DFT-r2SCAN gives Ni3PdAs4 in P-3m1 a bulk modulus of 145 GPa. r2SCAN+rVV10 predicts that BaNa2Nb4O8 in P63/mmc has a formation energy of -2.62 eV/atom.